PBEsol on rescaled r²SCAN geometries run on Ir (Fm-3m), cleavage through a sheet of interstitial H in the (111) plane, 31.27 H per nm² or 2 per primitive cell of the plane, neutral cell, cut between atomic planes 2.22 Å apart (remark: the guests by themselves already part the crystal) finished: segregation energy per H atom from the bulk to the relaxed fracture surface (negative for an embrittler) = -1.10 eV, relative change in relaxed cleavage energy compared with the pristine crystal = -103.5 %
DFT (r2SCAN) run on HfO2 (P21/c), cleavage through a sheet of interstitial H in the (-111) plane, baddeleyite structure, axes a < b < c, β = 100°, 4.57 H per nm² or 2 per primitive cell of the plane, neutral cell, cut between atomic planes 0.67 Å apart, with O outermost on both sides (remark: not checked against measurements) finished: segregation energy per H atom from the bulk to the relaxed fracture surface (negative for an embrittler) = -0.93 eV, relative change in relaxed cleavage energy compared with the pristine crystal = -26.6 %, Griffith work of fracture after relaxation (both fracture surfaces together) = 1.88 J/m2